La₂WO₆ [Ccce, no. 68] by DFT-r2SCAN => high-frequency relative permittivity 4.06, frequency of the lowest-lying optic mode at the zone centre 50 cm^-1, highest zone-centre vibrational frequency including the LO shift 918 cm^-1, average frequency of the IR-active modes 136 cm^-1
Sc₃In₃SnSe₇ [R3, no. 146] by DFT-r2SCAN => high-frequency relative permittivity 13.13
CaBr2Cl4 [P2/m] by DFT-r2SCAN => high-frequency relative permittivity 3.72, frequency of the lowest-lying optic mode at the zone centre 40 cm^-1, highest zone-centre vibrational frequency including the LO shift 307 cm^-1
rutile-type ZrO2 [P42/mnm] by DFT-PBEsol => high-frequency relative permittivity 5.15, frequency of the lowest-lying optic mode at the zone centre 113 cm^-1, highest zone-centre vibrational frequency including the LO shift 767 cm^-1, maximum principal value of the zirconium Born effective charge tensor 6.51 e, greatest of the three principal refractive indices 2.36; vs expt.: ZrO2 (phase not stated): electronic permittivity 4.8 (refractive index squared)
MgCdGeSe4 [I-4] by DFT-r2SCAN => high-frequency relative permittivity 6.09, frequency of the lowest-lying optic mode at the zone centre 65 cm^-1, highest zone-centre vibrational frequency including the LO shift 318 cm^-1
LiBaIrH₆ [R3m, no. 160] by DFT-r2SCAN => high-frequency relative permittivity 3.54, frequency of the lowest-lying optic mode at the zone centre 93 cm^-1, highest zone-centre vibrational frequency including the LO shift 2072 cm^-1
BaAl(BO₃)F₂ [P-62c, no. 190] by DFT-r2SCAN => high-frequency relative permittivity 2.67, frequency of the lowest-lying optic mode at the zone centre 80 cm^-1, highest zone-centre vibrational frequency including the LO shift 1384 cm^-1
CaSiO3 [Cmcm] by DFT-r2SCAN => high-frequency relative permittivity 2.71, min. optical phonon freq. 81 cm^-1, highest zone-centre vibrational frequency including the LO shift 1175 cm^-1, Pekar factor 1/ε∞ − 1/ε_0 0.253
NiSiSe [Pca2₁, no. 29] by DFT-r2SCAN => high-frequency relative permittivity 23.85
RbTlI₂Br₂ [I4mm, no. 107] by DFT-r2SCAN => high-frequency relative permittivity 4.24, frequency of the lowest-lying optic mode at the zone centre 20 cm^-1, highest zone-centre vibrational frequency including the LO shift 175 cm^-1
RbAuP [Cmce, no. 64] by DFT-r2SCAN => high-frequency relative permittivity 6.60, frequency of the lowest-lying optic mode at the zone centre 38 cm^-1, highest zone-centre vibrational frequency including the LO shift 415 cm^-1
K2NbSbO6 [R-3m] by DFT-r2SCAN => high-frequency relative permittivity 4.68, frequency of the lowest-lying optic mode at the zone centre 126 cm^-1, highest zone-centre vibrational frequency including the LO shift 875 cm^-1, average frequency of the IR-active modes 143 cm^-1
MoTe₄Br [P-1, no. 2] by DFT-r2SCAN => high-frequency relative permittivity 10.25
PbYCuSe₂S [Cmcm, no. 63] by DFT-r2SCAN => high-frequency relative permittivity 9.93, frequency of the lowest-lying optic mode at the zone centre -7 cm^-1, highest zone-centre vibrational frequency including the LO shift 293 cm^-1
NaTaO₃ [R-3, no. 148] by DFT-r2SCAN => high-frequency relative permittivity 3.50, frequency of the lowest-lying optic mode at the zone centre 117 cm^-1, highest zone-centre vibrational frequency including the LO shift 807 cm^-1
BaCu₂S₂ [I4/mmm, no. 139] by DFT-r2SCAN => high-frequency relative permittivity 8.36, min. optical phonon freq. 73 cm^-1, highest zone-centre vibrational frequency including the LO shift 296 cm^-1, frequency ω for in-phase motion of copper and its periodic copies 101 cm^-1